Calculated properties

CrCu2Pd (#123) by MACE-MPA-0 (machine-learned potential) (remark: without LO-TO splitting) => top optical phonon 233 cm⁻¹
YSbV2O8 (#119) by HSE06 => lowest optical phonon at the zone centre (negative if imaginary) -126.0 cm⁻¹
Hg2ZnSeTe2 (#44), under an applied pressure of 4.5 GPa by Stillinger-Weber (force field) => volume 27.5 Å³ per atom
ordered Mg0.5Zn0.5O (#129), under an applied pressure of 4.5 GPa by rSCAN => computed band gap 2.84 eV [experiment: Mg0.5Zn0.5O (alloy): band gap = 4.5 eV (film, metastable solid solution)]
HgGaI4 (P-1) by rVV10 => hole mass (harmonic mean over directions) 2.111 m_e, shear modulus (Hill average) 6.67 GPa, Young's modulus (Hill average) 17.30 GPa, Poisson's ratio (Hill average) 0.297
V3Ge2Sn (#156) by PBEsol+SOC (remark: doubtful) => density of states within about 0.4 eV of the Fermi level 0.885 states/eV per atom, largest spin moment on one atom 2.598 μB, largest orbital moment on one atom, in size 0.063 μB
Ru3InSi2 (#123) by HSE06 => density of states within about 0.2 eV of the Fermi level 0.221 states/eV per atom
IrF3 (R-3c) by PBEsol => computed band gap 1.05 eV
Ba2CaTe3 (#164) by LMBJ => hole mass (harmonic mean over directions) 0.506 m_e
Pb2Zn2S3Te (P3m1) by GW (G0W0 from HSE06) => computed band gap 1.20 eV
Ba2SrPbPt2O6 (Cm), +1.6% biaxial strain in the (010) plane, other dimensions held by SevenNet-l3i5 (machine-learned potential) => energy relative to the unstrained cell 10.16 meV/atom, mean in-plane stress, positive in tension 2.083 GPa
BaCa3H4N4 (#107) by r2SCAN => energy of formation -0.79 eV per atom
RbNaCdO2 (#12) by PBEsol (remark: doubtful) => static permittivity 11.0
Ag2PbBr4 (#12), +0.75% equibiaxial strain in (010) by HSE06 (remark: doubtful: the k-points may have missed a band edge, or a crossing of bands) => computed band gap 3.49 eV
AlInSbBi (Pmm2), -1.6% biaxial strain in the (010) plane by r2SCAN => longest distance from Al to its first shell of neighbours 2.752 Å, strain normal to the (010) plane 0.981 %
CuInSn (#186), keeping the AuInSn lattice by PBEsol => resistivity times mean free path, ρλ (along c) 10.99 10⁻¹⁶ Ω m²
Y2Sc2O (#123) by r2SCAN => energy of formation -1.24 eV per atom
Co2NiGe2 (R3m), at 4 GPa by MACE-MPA-0 (machine-learned potential) => lowest optical phonon at the zone centre (negative if imaginary) 130.6 cm⁻¹
CuInSb (#69) by PBEsol => bulk modulus 74 GPa
BI3 (#176), under an applied pressure of 6 GPa by rVV10 => computed smallest direct gap 1.848 eV
Y2BiO2 (#139), [100] axis strained uniaxially by +1.5% by PBEsol (remark: without LO-TO splitting) => top optical phonon 534 cm⁻¹
K2Al2P2S (#12) by PET-OMat-S (machine-learned potential) (remark: without LO-TO splitting) => top optical phonon 429 cm⁻¹
MgHg3S4 (P-4m2) by r2SCAN => mean electron mass 0.09 electron masses
In2As2STe5 (#160) by B3PW91 => computed band gap 0.86 eV
stannite CuZn2InS4, [110] axis strained uniaxially by +2.4% by PET-MAD-S 1.6 (machine-learned potential) => volume 20.6 Å³ per atom
PdTeSe (#11) by optB86b-vdW => density of states within about 0.2 eV of the Fermi level 0.453 states/eV per atom, energy relative to the P3m1 structure 12.08 meV/atom
CuAl2BiSe2 (#119) by PBEsol => lowest optical phonon at the zone centre (negative if imaginary) 39.75 cm⁻¹, mean lattice thermal conductivity at 300 K 6.363 W/(m K), lattice thermal conductivity across the c axis at 300 K 7.526 W/(m K), mean lattice thermal conductivity at 300 K with a single isotope of each element 6.405 W/(m K)
NbPd2Al (#123), under an applied pressure of 4 GPa by MACE-MPA-0 (machine-learned potential) => lowest optical phonon at the zone centre (negative if imaginary) 109.8 cm⁻¹
YPtAu2 (#139) by PBEsol => bulk modulus 149 GPa
GaAlTeS (P3m1) by PET-OMAD-S+D3(BJ) (machine-learned potential) => volume 23.9 Å³ per atom
CoNiTe2O2 (#99), -1.2% equibiaxial strain in (001) by r2SCAN => net moment 0.50 μB per atom
MgHgZn2Te4 (#8) by HSE06 => volume 31.7 Å³ per atom